Computed values

transition-state theory on r2SCAN+rVV10 run on amorphous SiO2 with 4.1 OH/nm², MoCl5 adsorbed on a full inhibitor layer of bis(dimethylamino)dimethylsilane (bound by SiMe2(NMe2)2 + H* → SiC4H12N* + C2H7N; 2.1 per nm²), less one molecule per cell,, 10 Pa gas pressure, 1.45 nm² cell (remark: not checked against measurements; a better pose may have been missed; one patch of a glass that a learned potential made; the reference layer relaxed to a lower form; the slab has a lower form; with estimated vibrations) finished: log₁₀ of the equilibrium fractional surface coverage of the undissociated molecule at 400 °C, reactions excluded = -7.7